First-principles data

When an Al vacancy near the SiO₂/polar-Al₀.₂₅Ga₀.₇₅N interfaces (distance into Al₀.₂₅Ga₀.₇₅N from interface 1 of 3.1 Å, interface 1 being the metal-polar (0001) face of Al₀.₂₅Ga₀.₇₅N against SiO₂, neighbours 4 N) is calculated with HSE06 (remark: one site in one model; this method missed its lab check), the (0/-1) charge transition level above the VBM of Al₀.₂₅Ga₀.₇₅N is 1.29 eV, the E_C − E_t (0/-1, Al₀.₂₅Ga₀.₇₅N) is 2.43 eV, the trap energy E_T − E_V for the 0/-1 transition, with respect to the a-SiO₂ valence band is 2.23 eV and the (0/-1) charge transition level below the CBM of amorphous SiO₂ is 5.24 eV.
We ran HISS on O at the N site near the Si₃N₄-on-Al₀.₂₅Ga₀.₇₅N polar-face interfaces (within Al₀.₂₅Ga₀.₇₅N at 4.1 Å from interface 1, formed by Si₃N₄ and the metal-polar (0001) surface of Al₀.₂₅Ga₀.₇₅N) (remark: one site in one model; the same calculation in HSE06 missed its lab check) and found that its (+1/-1) charge transition level above the VBM of Al₀.₂₅Ga₀.₇₅N is 4.38 eV.
When an N vacancy with added 2 F near the interface of Al2O3 on Al0.25Ga0.75N(0001) (1.5 Å into the Al0.25Ga0.75N from interface 1, the Ga face, (0001), of Al0.25Ga0.75N against Al2O3) is calculated with HSE06 (remark: one site in one model; a metastable level; includes a wider rearrangement of the stack; this method missed its lab check), the (+1/0) charge transition level above the VBM of Al₀.₂₅Ga₀.₇₅N is 3.47 eV and the (0/-1) charge transition level above the VBM of Al₀.₂₅Ga₀.₇₅N is 2.60 eV.